LAK on r2SCAN geometries gives a Zn atom (bonded to 4 O at 1.97 to 2.09 Å) in amorphous InGaZnO4 generated with a cooling rate of 3 K/ps (defect-free, quenched sample 8) (remark: such values missed their lab check; a learned potential made the glass) a ⁶⁷Zn C_Q of 35.2 MHz.